Calculated properties

formula; symmetry; system; measured; method; remark; result
delafossite copper indium oxide; R-3m; temperature: 300; -; Boltzmann equation in the hybrid HSE06; -; "mean lattice thermal conductivity in HSE06 at 300 K 31.9 W/(m K); lattice thermal conductivity in its worst direction at 300 K by the Boltzmann equation in HSE06 26.83 W/(m K); ratio of the best direction's lattice thermal conductivity to the worst's at 300 K by the Boltzmann equation in HSE06 1.56; mean width of the phonons, as a share of their frequency, at 300 K by the Boltzmann equation in HSE06 1.10 %; share of the lattice thermal conductivity that is tunnelling between modes at 300 K by the Boltzmann equation in HSE06 0.00 %"
GeSe2; P21/c; -; GeSe2 (amorphous): shear modulus = 11 GPa, Young's modulus = 27.5 GPa; r2SCAN+rVV10; -; "shear modulus 8 GPa; Young's modulus 21 GPa"
BeGeAs2; I-42d; (110) face; -; r2SCAN; -; ionization energy 5.26 eV
MgPt3O6; R3; -; -; HSE06; the magnetic order is undecided; net moment 0.00 μB/atom